When ordered Mg$_{0.2}$Zn$_{0.8}$S (space group R3m, #160) is calculated with LDA (remark: doubtful: it includes the strain energy of another functional's geometry), the formation energy from the elements is -0.99 eV per atom.

When neutral C$_{i}$ in molybdenum mononitride (space group P6$_3$/mmc, #194) (under -1% of biaxial strain in the (0001) plane, 32-atom cell) is calculated with PBE, the electronic density of states near the Fermi level (within about 0.4 eV) is 0.385 states/eV per atom.

When a (100)-oriented Ni$_3$Fe surface (space group I4/mmm, #139) (3.5 Å film) is calculated with PBE, the magnetization M is 1.28 μB/atom.

We ran MACE-MPA-0 (machine-learned potential) on the (10-10) surface of In3AsSb2 (space group P-3m1) (14.2 Å film) and found that its E$_{surf}$ is 0.35 J m⁻².

When the (110) surface of TiNiCu (space group I4mm) (11.1 Å film) is calculated with PBEsol, the workfunction is 4.62 eV.

We ran PBEsol on Ag6Al5InO12 (space group P-31m) (remark: doubtful) and found that its directionally averaged hole effective mass (harmonic mean) is 2.909 mₑ.

When ScGaO3 (space group C2/m) is calculated with PBE, the lattice constant a is 12.96 Å, the lattice parameter b is 3.194 Å, the cell length c is 6.005 Å, the crystallographic density D$_x$ is 4.453 g/cc, the average nearest-neighbor distance ⟨d$_{NN}$⟩ is 1.908 Å and the cell angle beta (conventional cell) is 102.4 degrees.

We ran PBEsol+D3(BJ) on P substituting for O (next to 1 Ga and 3 In) in GaZnInO4 (space group R3m) (1 in 16) and found that its total spin moment m$_s$ of the cell is 0.970 μB and its largest local spin magnetic moment μ$_{spin}$ is 0.255 μB.

When neutral V$_{Se}$ in Th$_2$N$_2$Se (space group I4/mmm, #139) (25-atom cell, from the pure elements) is calculated with r²SCAN+D3(BJ)-ATM (remark: doubtful: it includes the strain energy of another functional's geometry), the E$_f$ is 4.93 eV.

When a (11-20)-oriented ordered Hg$_{0.25}$Zn$_{0.75}$S surface (space group P3m1, #156) (7.7 Å film) is calculated with HSE06@PBE, the calculated direct gap E$_g$,dir is 2.918 eV.

When Sr$_{K}$ (16-fold site) in ordered K$_{0.75}$Li$_{0.25}$Ge (space group Pnma, #62) (1 in 12) is calculated with MACE-MPA-0 (machine-learned potential), the energy of substitution is -0.23 eV.

We ran PBE on neutral Ti$_{Hf}$ (site 1 of 4) in Hf$_4$TiS$_2$Se$_8$ (space group P3m1, #156) (45-atom cell) (remark: doubtful) and found that its electronic density of states near the Fermi level (within about 0.4 eV) is 0.141 states/eV per atom.